r²SCAN+rVV10 gives monoclinic (P21/c) Hf0.5Zr0.5O2 with Ni on 6.25% of the cation sites and compensating vacancies on 3.12% of the O sites (stress-free, one quasi-random Hf15Zr15Ni2O62 cell) a crystallographic density of 7.747 g/cc and an effective phonon frequency of the polar modes of 349 cm-1.
r²SCAN+rVV10 predicts that the P21/c monoclinic phase of HfO2 with Gd dopants on 6.25% of cation sites and Nb co-dopants on 6.25% (relaxed lattice parameters and positions (zero stress), one Hf28Gd2Nb2O64 SQS, no configurational averaging) has a crystallographic density of 9.801 g/cc and an effective phonon frequency of the polar modes of 337 cm-1.
r²SCAN+rVV10 predicts that Ca/Zr co-substituted wurtzite AlN with cation-site fractions of 16.7% Ca and 16.7% Zr (relaxed lattice parameters and positions (zero stress), one Al32Ca8Zr8N48 SQS, no configurational averaging) has a crystallographic density of 3.674 g/cc, an effective frequency of polar phonons polarised perpendicular to c of 555 cm-1 and an effective IR-active phonon frequency for E ∥ c of 459 cm-1.
r²SCAN+rVV10 gives cation-codoped polar orthorhombic ZrO2 containing La (12.5% of cation sites) and Ta (12.5% of cation sites) (relaxed lattice parameters and positions (zero stress), one Zr24La4Ta4O64 SQS, no configurational averaging) (remark: the polar phase is strongly distorted) a crystallographic density of 6.559 g/cc and an effective phonon frequency of the polar modes of 233 cm-1.
DFT (PBEsol) gives a-Ir65O35 (prepared by the melt-quenching technique) (remark: its elements have begun to separate, so it may depend on the cell's size; a learned potential made the glass) a mass-to-volume ratio m/V of 15.5 g/cc.
r²SCAN+rVV10 gives the tetragonal (P42/nmc) phase of HfO2 doped with Gd on 6.25% of cation sites, with 1.56% of the O sites vacant for charge compensation (+2% biaxial strain relative to the polar phase's (111) plane, lowest-energy orientation for this phase, one Hf30Gd2O63 SQS cell) (remark: the tetragonal cell is distorted, and is tetragonal only on average) a crystallographic density of 10.240 g/cc and an effective phonon frequency of the polar modes of 257 cm-1.
r²SCAN+rVV10 predicts that monoclinic Hf0.5Zr0.5O2 (P21/c) missing 3.12% of its O atoms, with the resulting vacancies uncompensated (+2% biaxial strain relative to the polar phase's (001) plane, lowest-energy orientation for this phase, one Hf16Zr16O62 SQS cell) has a crystallographic density of 7.917 g/cc and an effective phonon frequency of the polar modes of 351 cm-1.
r²SCAN+rVV10 gives wurtzite Al0.83Sc0.17N with Gd on 4.17% of the cation sites (stress-free, one quasi-random Al38Sc8Gd2N48 cell) a crystallographic density of 3.649 g/cc, an effective frequency of polar phonons polarised perpendicular to c of 622 cm-1 and an effective IR-active phonon frequency for E ∥ c of 535 cm-1.